We ran HSE06-D3(BJ)//r2SCAN+rVV10 with a ωB97M-V cluster correction on the etch step (*Si)(*SiF)2SiF + H2O(g) + H2O(g) → (*Si)(*SiF)2Si(OH) + HF(g) + H2O(g) (H2O replacing F, with a second H2O as the proton's relay) on Si(110) surface with each topmost Si atom bonded to one F atom (1.25 nm² cell) (remark: not checked against measurements) and found that its co-adsorption energy of the two reactant molecules (negative if bound) is -0.98 eV, its relative energy of the separated products (separated reactants = 0) is 0.19 eV, its energy change on forming the adsorbed products from the separated reactants is -0.16 eV and its desorption energy E_des of both gas-phase products is 0.35 eV. We ran PBEsol on the band of the symmetric N-H stretch of NH2 bonded to Si (3 modes per cell) on a-Si3N4 surface model with NH2 and NH terminations (areal densities of 4.3 and 4.3 nm⁻², respectively) (1.2 nm² cell) (remark: such values missed their lab check in r2SCAN+rVV10; one small patch, and a learned potential made the glass) and found that its ω_harm (intensity-weighted mean) is 3403 1/cm. We ran r2SCAN on H interstitial in amorphous In-Ga-Zn-O (In:Ga:Zn = 1:2:1) (charge -1, as a hydroxyl whose O is bonded to Ga at 1.89 Å, In at 2.31 Å, with the next O 1.6 Å from H) (remark: a learned potential made the glass; this method's wavenumbers just missed their lab check) and found that its harmonic ν(O-H) is 2948 1/cm, its O-H bond length is 1.003 Å and its H Bader charge is 0.61 e. When Al on Lu's site in Al2Lu (space group Fd-3m) is calculated with r2SCAN + dilute-defect thermodynamics (remark: not checked against measurements), the apparent activation energy of defect formation at 300 °C in the perfectly stoichiometric compound is 1.71 eV, the effective formation energy at 300 °C with 0.2 at.% excess Al is 0.00 eV and the effective formation energy at 300 °C with 0.2 at.% excess Lu is 3.42 eV. When a surface O atom (bonded to H and 2 Al; donating an H bond to O; 3.3 Å below the adsorbate-free surface's top heavy atom) beside reacted XeF2 (split into Xe (with no bond to the surface) and 2 × F (on Al)) on OH-terminated amorphous Al2O3 (7.2 OH nm⁻²) (coverage 0.90 per nm²) is calculated with r2SCAN ΔSCF on r2SCAN+rVV10 geometries (remark: its lab check passed, but had no case like this; one small patch, and a learned potential made the glass; the surface is metastable, as it has a lower form; other products may be lower), the O 1s core-electron binding energy (CEBE) from the adsorbate-free substrate's vacuum level on a scale anchored to one measured line is 536.85 eV, the E_B(O 1s) − E_B(substrate O 1s) is 0.82 eV, the initial-state O 1s chemical shift referenced to the substrate signal is 0.29 eV and the O 1s core-level shift from the substrate line (final-state part only) is 0.53 eV. We ran PBEsol on rescaled r2SCAN geometries on a free-standing 0.59 nm diameter [100] nanowire of TiSi (space group Pnma) (12 atoms per repeat, as Ti6Si6) (remark: not checked against measurements; partly reconstructed from the ideal cut) and found that its energy per atom relative to the bulk crystal at 0 K is 1.472 eV atom⁻¹ and its surface excess energy based on nominal area at 0 K is 2.38 J/m². We ran scalar-relativistic r2SCAN on an isolated pair of neutral Se and Kr atoms (lowest electronic state found, positive if the Kr end is positive) and found that its dipole moment μ at an interatomic distance of 3.5 Å is 0.30 D. When the splitting of the Si–O bond of SiF3-OB(OH)2 (a molecular model of borosilicate glass) on reaction with H3PO4 in water (3 further explicit waters, etchant at 1 mol/L, associative path) is calculated with ωB97M-V/C-PCM//B3LYP-D4 (remark: this method missed its lab check; the change with temperature is unreliable; rough, as its top isn't a saddle), the log10 of the Eyring rate constant per bond (s⁻¹) at 80 °C and 1 M etchant is 6.3 and the log10 of the Eyring rate constant per bond (s⁻¹) at 160 °C and 1 M etchant is 5.4. When the aqueous oxidation of the Si-Si bond of Si(OSiH3)3-SiH3 (a cluster model of silicon under its native oxide) by peracetic acid (3 further explicit waters, etchant at 1 mol/L, multistep oxidation) is calculated with ωB97M-V/SMD//B3LYP-D4 (remark: this method missed its lab check), the Δ‡G at 25 °C (greatest increase from the reactants or any preceding local minimum) is 85.5 kJ mol⁻¹, the log10 of the Eyring rate constant per bond (s⁻¹) at 25 °C and 1 M etchant is -2.2 and the log10 of the dilute-limit bimolecular TST rate constant per bond in M⁻¹ s⁻¹ at 25 °C is -2.2. We ran optB88-vdW//rev-vdW-DF2 on OC(O)CFO* dissociation to OC(O)CO* + F* at the (111) surface of copper (remark: not checked against measurements) and found that its reaction energy with each species adsorbed separately is 0.51 eV. When an O atom (bonded to 4 In at 2.09 to 2.28 Å) in a-In-Zn-O (cation ratio In:Zn = 5:1) (defect-free, quenched sample 2) is calculated with r2SCAN with semicore states (remark: such values missed their lab check; a learned potential made the glass; the sign means little, as η is near 1), the ¹⁷O C_Q is -2.96 MHz. When the reaction SiMe3(OMe) → C4H11OSi* + H* (by C-H scission; SiMe3(OMe) = methoxytrimethylsilane) on bare ruthenium(0001) (1.01 nm² cell) is calculated with r2SCAN+rVV10, the Bader partial charge on the reacting Ru atom in the transition-state structure is 0.06 e, the Bader partial charge on the reacting C atom in the transition-state structure is -0.96 e and the Bader partial charge on the reacting H atom in the transition-state structure is -0.02 e. When Ga-substituted polar orthorhombic Hf0.5Zr0.5O2 with Ga on 6.25% of cation sites and 1.56% of the O sites vacant to compensate it (clamped to the polar phase's (111) plane at -1% biaxial strain, in its own lowest orientation, one quasi-random Hf15Zr15Ga2O63 cell) is calculated with r2SCAN+rVV10, the mean Bader charge on Ga atoms is 2.01 e, the mean Bader charge on Hf atoms is 2.73 e, the mean Bader charge on Zr atoms is 2.69 e and the mean Bader charge on O atoms is -1.35 e. We ran ωB97M-V without VV10//ωB97X-D3(BJ) on gaseous GaCl2(OSiMe3) (name: dichloro(trimethylsiloxo)gallium) and found that its permanent dipole moment is 1.65 D. When the gas-phase dissociative electron attachment e⁻ + AlCl2(NEt2) → AlCl(NEt2)⁻ + Cl is calculated with r2SCAN-D4//ωB97X-D3(BJ) (remark: not checked against measurements), the thermochemical onset at 0 K is 3.44 eV. We ran r2SCAN+rVV10 on a shorted FeCAP made of (001)-oriented Pca21 Hf0.5Zr0.5O2 and (0001)-oriented, nitrogen-terminated WN electrodes (8 cation planes thick, ordered alloy, NiAs-type WN strained to fit the film, abrupt single-domain model, polarization counted from cubic fluorite) (remark: not checked against measurements) and found that its average out-of-plane polar displacement of cations relative to anions in the bulk is 0.29 Å.